| crystal | space group | method | result |
|---|---|---|---|
| HfMn₄P₂ | P4₂/mnm, #136 | DFT-r2SCAN | Mn-site μ_spin magnitude (incl. SOC) 2.28 μ_B |
| NaGdHgF₆ | P3, #143 | DFT-r2SCAN | Gd-site μ_spin magnitude (incl. SOC) 6.86 μ_B; total spin mag. moment incl. SO coupling 6.97 μB per formula unit |